First-principles data

* β-Zn2V2O7(110), film thickness 5.0 Å: LDA+U ionization potential 7.82 eV
* GaAlSbAs (space group R3m), (11-20) surface, 4.2 Å film: r2SCAN+D3(BJ) ionization potential 5.43 eV
* IrBr3 (space group C2/m), sheet, 2 layers: DFT-LDA ionization potential 5.80 eV
* rhombohedral In2NAs(11-20) (space group R3m, No. 160), film thickness 5.8 Å: PW91 ionization potential 4.80 eV